formula	space group	case	theory	remark	result
cubic Al4N3P	P-43m	-	DFT-PBE	doubtful	Vickers hardness (empirical estimate) 11.28 GPa; longitudinal speed of sound in a polycrystal 9.219 km/s; transverse speed of sound in a polycrystal 5.053 km/s; elastic Debye temperature 716.3 K
LiGaSe2	R3m	-	PBE+D3(BJ)	doubtful: it includes the strain energy of another functional's geometry	energy of formation -0.80 eV per atom
orthorhombic BC2N	P222_1	-	SevenNet-0 (machine-learned potential)	-	volume 5.9 Å³ per atom
trigonal titanium orthosilicate	P-3m1	-	GLLB-SC	-	calculated smallest direct gap 5.621 eV
K4PI	R-3m	-	DFT (LDA)	-	energy of formation -0.86 eV per atom
trigonal lanthanum lutetium oxide	P3m1	biaxial ε∥ = +1%, (0001) plane	MACE-MPA-0 (machine-learned potential)	-	volume 14.7 Å³ per atom
monoclinic CdTe4Zn3	Pm	-	rSCAN	doubtful: it includes the strain energy of another functional's geometry	energy of formation -0.54 eV per atom
cubic BaBiNaO6Zr	F-43m	biaxial ε∥ = +1%, (001) plane	GLLB-SC	doubtful	hole mass (harmonic mean over directions) 1.640 m_e